1. the reaction H2* → 2 H* on Mo(110) precovered with 1.7 (Cp) per nm², 1.75 nm² cell: RPBE//rev-vdW-DF2 (remark: not checked against measurements) reaction energy for separately adsorbed reactants and products -0.77 eV
2. non-crystalline SiO$_2$ with 4.1 surface OH groups per square nanometer, reaction O-H* + MoF6 → O-MoF5* + HF at a full inhibitor layer of butylphosphonic acid (bound by BuPO3H2 + OH* → PC4H10O3* + H2O; 3.4 per nm²), less one molecule per cell,, 1.45 nm² periodic slab model: HSE06-D3(BJ)//r2SCAN+rVV10 (remark: not checked against measurements; one patch of a glass that a learned potential made; the slab has a lower form) adsorbed-product state energy with respect to the isolated reactants -0.02 eV
3. reaction acac* → CH3C(O)CHC(CH2)O* + H* on Si-terminated CoSi2(111), acac: acetylacetonate: optB88-vdW//rev-vdW-DF2 (remark: not checked against measurements) reaction energy for separately adsorbed reactants and products -0.32 eV
4. breakdown of CHC already adsorbed on Al-terminated RuAl(100) into CH* and adsorbed C: rev-vdW-DF2 (remark: not checked against measurements) reaction energy for separately adsorbed reactants and products 0.90 eV
5. the reaction Ni(CH3N(CH3)CH2C(CH3)O)* → Ni* + CH3N(CH3)CH2C(CH3)O* on Si-terminated NiSi2(111): rev-vdW-DF2 (remark: this method puts whole depositions too far uphill) reaction energy for separately adsorbed reactants and products 0.12 eV
6. bond scission of adsorbed CH$_2$C(O)CHC(CH$_2$)O that gives CH$_2$C(O)CHC(CH)O* and H* on rhodium (211): r2SCAN+rVV10//rev-vdW-DF2 (remark: not checked against measurements; the slab's lower magnetic state isn't used) reaction energy for separately adsorbed reactants and products -0.18 eV
7. amorphous Si$_3$N$_4$ with surface densities of 4.3 NH$_2$ and 4.3 NH per nm², reaction PH3 → PH2* + H* (with the H going to the surface's N, opening one of the surface's Si-N bonds), 1.16 nm² periodic slab model: HSE06-D3(BJ)//r2SCAN+rVV10 (remark: not checked against measurements; its edge-sharing tetrahedra may be unusually reactive; one patch of a glass that a learned potential made; the slab has a lower form) reaction energy from the separated reactants to the adsorbed products, with the surface annealed -0.13 eV
8. bare tungsten(110), reaction MoF6 → MoF4* + F* + F* (in which further bonds part too), 1.13 nm² periodic slab model: RPBE//r2SCAN+rVV10 (remark: not checked against measurements; other bonds change too) reaction energy from the separated reactants to the adsorbed products, with the surface annealed -3.34 eV
9. elementary step CHNH$_2$* → CHNH* + H* at the N/Ti-terminated (100) surface of TiN: r2SCAN+rVV10//rev-vdW-DF2 (remark: not checked against measurements) reaction energy for separately adsorbed reactants and products 0.10 eV
10. the reaction HCHO* → CH2* + O* on Al-terminated Al3Ta(110): r2SCAN+rVV10//rev-vdW-DF2 (remark: not checked against measurements) reaction energy for separately adsorbed reactants and products -1.48 eV
11. non-crystalline HfO$_2$ with 6.7 surface OH groups per square nanometer, reaction [C4H9S]* + HfCp(NMe2)3 → NMe2* + [C4H9S]Hf(C5H5)(NMe2)2 (HfCp(NMe2)3 = (cyclopentadienyl)tris(dimethylamido)hafnium) at a full inhibitor layer of butanethiol (bound by BuSH + OH* → C4H9S* + H2O; 3.3 per nm²), less one molecule per cell,, 1.19 nm² periodic slab model: optB88-vdW//r2SCAN+rVV10 (remark: not checked against measurements; in the adsorbed product the ligand only bridges to the surface; one patch of a glass that a learned potential made) adsorbed-product state energy with respect to the isolated reactants -0.51 eV
12. *CH$_3$CNCH$_3$ + *O → *CH$_3$NCCH$_2$ + *OH on Ru(10-11): rev-vdW-DF2 (remark: not checked against measurements) reaction energy for separately adsorbed reactants and products 0.30 eV